Simulation summary

At the GFN1-xTB (tight binding) level, willemite-II silicon nitride (I-43d, no. 220) (+2.4% uniaxial strain parallel to [001]) (remark: doubtful) shows a hole mass (harmonic mean over directions) of 2.437 m_e.